Computed values

formula, case, theory, remark, result
Si(110) with one F on each top Si atom, "etch step (*Si)SiF3 + Cl(g) → *Si• + SiClF3(g) (Cl• breaking the last Si-Si back bond; once the site has reacted with 2 F2), simulation cell with a 1.25 nm² cross-section parallel to the surface", HSE06-D3(BJ)//r2SCAN+rVV10 with a ωB97M-V cluster correction, r2SCAN+rVV10 missed its lab check on barriers; a barrierless path may exist; semilocal DFT tends to lower or remove radicals' barriers; without the halogen atom's spin-orbit coupling, transition-state energy (relative to the separated reactants) 0.38 eV
GeS2 with an amorphous structure, "reaction Ge-S + H2 → Ge-H + H-S of one molecule with one Ge-S bond, lowest located in a site search for this bond type", PBE0-D3(BJ) on r2SCAN+rVV10 geometries, "barely checked against measurements; a learned potential made the glass; probably about 0.2 eV too low, to judge by coupled cluster on molecules; a higher saddle may lie on the way", transition-state energy (relative to the free gas and the empty glass) 0.56 eV
Ge(100)-(2×1):F with one F on each dimer atom, "etch step (*Ge)GeF3 + Br(g) → *Ge• + GeBrF3(g) (Br• breaking the last Ge-Ge back bond; once the site has reacted with 2 F2), simulation cell with a 1.28 nm² cross-section parallel to the surface", rev-vdW-DF2//r2SCAN+rVV10, r2SCAN+rVV10 missed its lab check on barriers; a barrierless path may exist; any barrier to the etchant's arrival is left out; its electronic state is in doubt; semilocal DFT tends to lower or remove radicals' barriers; the saddle covers only a later part of the step; without the halogen atom's spin-orbit coupling, transition-state energy (relative to the separated reactants) -1.29 eV
As2Se3 with an amorphous structure, "reaction Se-Se + H2 → Se-H + H-Se of one molecule with one Se-Se bond, lowest located in a site search for this bond type", r2SCAN on r2SCAN+rVV10 geometries, "barely checked against measurements; a learned potential made the glass; probably about 0.2 eV too low, to judge by coupled cluster on molecules", transition-state energy (relative to the free gas and the empty glass) 1.42 eV
amorphous InGaZnO4, "reaction Zn-O + NH3 → Zn-NH2 + H-O of one molecule with one Zn-O bond, at one 1.97 Å bond picked as typical, with the attacked Zn bonded to 5 O, and the leaving O to 1 Zn and 3 In at angles of 92°, 115° and 139° to the bond", PBE0-D3(BJ) on r2SCAN+rVV10 geometries, "barely checked against measurements; a learned potential made the glass; other bonds change too; probably about 0.2 eV too low, to judge by coupled cluster on molecules; the search is unsure in glasses with a metal; the attacked bond doesn't fully break", transition-state energy (relative to the free gas and the empty glass) 1.73 eV
"borophosphosilicate glass (Si28B6P4O75, B:P:Si = 3:2:14)", "reaction Si-O + CH3OH → Si-OCH3 + H-O of one molecule with one Si-O bond, attack at Si 4-fold coordinated by O, leaving O linked to 1 P and 1 Si with a 137° bond angle, one 1.64 Å bond chosen for low product energy", rev-vdW-DF2 on r2SCAN+rVV10 geometries, "barely checked against measurements; the glass is a bond-switching model; probably about 0.2 eV too low, to judge by coupled cluster on molecules", transition-state energy (relative to the free gas and the empty glass) 0.76 eV; activation barrier (from the molecule's lowest state beside the bond) 1.30 eV
MgSiO3 with an amorphous structure, "reaction Si-O + HBr → Si-Br + H-O of one molecule with one Si-O bond, at one 1.64 Å bond of the attacked SiO4 unit, selected for low transition-state energy, the leaving O bound to 2 Si and 1 Mg at 124° and 130° from the bond", rev-vdW-DF2 on r2SCAN+rVV10 geometries, "barely checked against measurements; a learned potential made the glass; other bonds change too; probably about 0.2 eV too low, to judge by coupled cluster on molecules; the search is unsure in glasses with a metal", transition-state energy (relative to the free gas and the empty glass) 1.93 eV
hydroxylated bixbyite Y2O3(111) with 3.1 bridging OH/nm², "reaction O-H* + WF6 → O-WF5* + HF (first ligand exchange), cell cross-section 1.94 nm² parallel to the surface", rev-vdW-DF2//r2SCAN+rVV10, r2SCAN+rVV10 missed its lab check on barriers; a higher saddle may lie on the way; other bonds change too, transition-state energy (relative to the separated reactants) -1.25 eV; reverse barrier (from the adsorbed products) 1.54 eV
hydrogenated amorphous silicon carbide (SiC:H) with 42% H (modelled as Si40C44H60), "reaction Si-CH3 + HBr → Si-Br + CH4 of one molecule with one Si-CH3 bond, at one 1.89 Å bond picked for a low product, with the attacked Si bonded to 4 C, and the leaving C to 3 H and 1 Si at angles of 104°, 109° and 122° to the bond", PBE0-D3(BJ) on r2SCAN+rVV10 geometries, "barely checked against measurements; the glass is a bond-switching model; probably about 0.2 eV too low, to judge by coupled cluster on molecules; the highest of 2 saddles; a higher saddle may lie on the way", transition-state energy (relative to the free gas and the empty glass) 1.52 eV; activation barrier (from the molecule's lowest state beside the bond) 1.89 eV
clean InN(0001)-2×2 with In adatoms, "reaction GeH4(g) → GeH3* + H* (dissociative adsorption; GeH3 goes to the In rest atom and H to the In adatom) at an adatom and the nearest rest atom (bare In and bare In), 1.30 nm² cell", rev-vdW-DF2//r2SCAN+rVV10, r2SCAN+rVV10 missed its lab check on barriers; its electronic state is in doubt; the path was followed in a higher electronic state, transition-state energy (relative to the separated reactants) 0.22 eV; reverse barrier 1.36 eV
4H-SiC(000-1):H (1 H per top C), "etch step (*Si)3CH + NF2(g) → (*Si)3C• + NHF2(g) (NF2• taking H), computational cell spanning 0.98 nm² in the surface plane", HSE06-D3(BJ)//r2SCAN+rVV10 with a ωB97M-V cluster correction, r2SCAN+rVV10 missed its lab check on barriers; on the hexagonally stacked one of this polytype's two terraces; semilocal DFT tends to lower or remove radicals' barriers, transition-state energy (relative to the separated reactants) 0.89 eV
amorphous LaAlO3, "reaction La-O + H2 → La-H + H-O of one molecule with one La-O bond, at one 2.4 Å bond picked for a low transition state, with the attacked La bonded to 7 O, and the leaving O to 1 Al and 2 La at angles of 102° and 125° to the bond", rev-vdW-DF2 on r2SCAN+rVV10 geometries, "barely checked against measurements; a learned potential made the glass; probably about 0.2 eV too low, to judge by coupled cluster on molecules; the search is unsure in glasses with a metal", transition-state energy (relative to the free gas and the empty glass) 0.47 eV; activation barrier (from the molecule's lowest state beside the bond) 0.10 eV
ZnSnO3 with an amorphous structure, "reaction Zn-O + H2O → Zn-OH + H-O of one molecule with one Zn-O bond, Zn–O scission at a site chosen as representative, 2.06 Å bond, target Zn bound to 4 O, leaving-group O shared by 3 Zn and 1 Sn at 86°, 109° and 118° to the cleaved bond", r2SCAN+rVV10, "barely checked against measurements; a learned potential made the glass; other bonds change too; probably about 0.2 eV too low, to judge by coupled cluster on molecules; the search is unsure in glasses with a metal", transition-state energy (relative to the free gas and the empty glass) 0.91 eV
Ir(111) clean surface, "reaction Ru(EtCp)2 → Ru(EtCp)* + EtCp* (dissociative adsorption), cell cross-section 1.02 nm² parallel to the surface", r2SCAN+rVV10, this method missed its lab check on barriers; a higher saddle may lie on the way; crowded by its periodic images, transition-state energy (relative to the separated reactants) -0.89 eV; reverse barrier 2.46 eV
In2O3 with an amorphous structure, "reaction In-O + NH3 → In-NH2 + H-O of one molecule with one In-O bond, at one representative 2.24 Å In–O bond, attacked In coordinated by 6 O, leaving O by 4 In at 99°, 100° and 103° to that bond", PBE0-D3(BJ) on r2SCAN+rVV10 geometries, "barely checked against measurements; a learned potential made the glass; other bonds change too; probably about 0.2 eV too low, to judge by coupled cluster on molecules; the search is unsure in glasses with a metal; the attacked bond doesn't fully break; includes a lasting rearrangement of the glass", transition-state energy (relative to the free gas and the empty glass) 2.83 eV
low-density amorphous SiO2, "reaction Si-O + H2 → Si-H + H-O of one molecule with one Si-O bond, one scissile bond of 1.62 Å selected for a low-lying transition state, with 4 O around the target Si and 2 Si around the leaving O, whose other bond is at 129° to it", r2SCAN+rVV10, "barely checked against measurements; the glass is a bond-switching model; probably about 0.2 eV too low, to judge by coupled cluster on molecules", transition-state energy (relative to the free gas and the empty glass) 2.06 eV; activation barrier (from the molecule's lowest state beside the bond) 2.14 eV
a-Si:H with 10 at.% H (H12Si108 model), "reaction Si-H + NH3 → Si-NH2 + H2 of one molecule with one Si-H bond, attack on Si at one representative 1.5 Å bond, its nearest-neighbour distances being 1.50 Å to H and 2.33, 2.35 and 2.48 Å to Si, with the outgoing H attached to 1 Si", rev-vdW-DF2 on r2SCAN+rVV10 geometries, "barely checked against measurements; a learned potential made the glass; some cells of the glass have a lower form; probably about 0.2 eV too low, to judge by coupled cluster on molecules; the highest of 2 saddles", transition-state energy (relative to the free gas and the empty glass) 1.10 eV
amorphous WO3, "reaction W-O + HF → W-F + H-O of one molecule with one W-O bond, at one 1.71 Å bond picked for a low transition state, with the attacked W bonded to 5 O, and the leaving O to 1 W", PBE0-D3(BJ) on r2SCAN+rVV10 geometries, "barely checked against measurements; a learned potential made the glass; its cells are open ones, with large voids; probably about 0.2 eV too low, to judge by coupled cluster on molecules; the search is unsure in glasses with a metal; the attacked bond doesn't fully break; a higher saddle may lie on the way", transition-state energy (relative to the free gas and the empty glass) -0.31 eV; activation barrier (from the molecule's lowest state beside the bond) 0.00 eV
amorphous Si3N4 with 4.3 NH2 and 4.3 NH per nm², "etch step (*N)3SiF + HCl(g) → (*N)2SiClF + *NH (HCl breaking the Si-N back bond), at the Si that starts bonded to F at 1.60, N at 1.73, N at 1.76 and N at 1.78 Å, whose 1.73 Å bond breaks, 1.16 nm² cell", r2SCAN+rVV10, "this method missed its lab check on barriers; a higher saddle may lie on the way; a lower path may exist; its edge-sharing tetrahedra may be unusually reactive; one patch of a glass that a learned potential made; one site of one small amorphous model; the surface is metastable, as it has a lower form", transition-state energy (relative to the separated reactants) 0.53 eV
Cu(110) clean surface, "reaction CoCp(CO)2 → Co(C5H5)(CO)* + CO* (dissociative adsorption), cell cross-section 1.08 nm² parallel to the surface", r2SCAN+rVV10, this method missed its lab check on barriers; a higher saddle may lie on the way; a structure isn't fully relaxed, transition-state energy (relative to the separated reactants) -1.70 eV; reverse barrier 0.51 eV
amorphous silicon oxycarbide with 9% C and no H (modelled as Si42C10O64), "reaction Si-O + H2S → Si-SH + H-O of one molecule with one Si-O bond, lowest found in a search over such bonds", r2SCAN+rVV10, "barely checked against measurements; the glass is a bond-switching model; probably about 0.2 eV too low, to judge by coupled cluster on molecules", transition-state energy (relative to the free gas and the empty glass) 0.45 eV
Nb2O5 with an amorphous structure, "reaction Nb-O + H2S → Nb-SH + H-O of one molecule with one Nb-O bond, attack at the Nb of one NbO5 unit, 2.01 Å bond taken as typical, leaving O shared by 2 Nb with a bridging angle of 141°", r2SCAN+rVV10, "barely checked against measurements; a learned potential made the glass; probably about 0.2 eV too low, to judge by coupled cluster on molecules; the search is unsure in glasses with a metal; the attacked bond doesn't fully break", transition-state energy (relative to the free gas and the empty glass) 0.97 eV
amorphous SiOCN with 11% H (modelled as Si40O40N18C10H14), "reaction Si-N + H2S → Si-SH + H-N of one molecule with one Si-N bond, at one 1.75 Å bond picked for a low product, with the attacked Si bonded to 2 O and 2 N, and the leaving N to 3 Si at angles of 125° and 126° to the bond", PBE0-D3(BJ) on r2SCAN+rVV10 geometries, "barely checked against measurements; the glass is a bond-switching model; probably about 0.2 eV too low, to judge by coupled cluster on molecules", transition-state energy (relative to the free gas and the empty glass) 0.94 eV; activation barrier (from the molecule's lowest state beside the bond) 1.57 eV
GeSe with an amorphous structure, "reaction Ge-Se + NH3 → Ge-NH2 + H-Se of one molecule with one Ge-Se bond, single typical bond, r = 2.4 Å, nearest neighbors 2 Se + 2 Ge for the attacked Ge and 2 Ge for the leaving Se, θ(Ge–Se–Ge) = 94°", r2SCAN on r2SCAN+rVV10 geometries, "barely checked against measurements; a learned potential made the glass; other bonds change too; probably about 0.2 eV too low, to judge by coupled cluster on molecules; a higher saddle may lie on the way", transition-state energy (relative to the free gas and the empty glass) 1.99 eV; activation barrier (from the molecule's lowest state beside the bond) 1.44 eV